First-principles data

Crystal, Symmetry, Functional, Relative mass loss Δm/m0 for the first I removal step [%]
Cs₆PtSeI₂, "P4mm, tetragonal", r2SCAN+rVV10, 19.2
Cs₅SeI₃, "P4/mmm, tetragonal", r2SCAN+rVV10, 33.9
La₆PtI₁₀, "P-1, triclinic", r2SCAN+rVV10, 5.5
RaBaI₃, "Cmc2₁, orthorhombic", r2SCAN+rVV10, 17.1